Gallium at the magnesium position in dolomite-type Mg0.5Cd0.5CO3 (space group R-3) (1 in every 4 substituted) was studied in SevenNet-0 (machine-learned potential), where its substitution energy equals 3.0 eV.
Within PBEsol, W2CO (space group P3m1) is found to have a volume of 12 Å³/atom.
Ni2Pt4Ge3 (space group Amm2) was studied in r²SCAN, where its calculated VBM–CBM gap equals 0.0 eV.
The (100) surface of ε-Au3In (7.2 Å slab) was studied in PBE, where its mean nearest-neighbour (NN) spacing equals 2.970 Å, its film thickness (nucleus to nucleus) equals 5.198 Å and its separation of the closest pair of atoms equals 2.930 Å.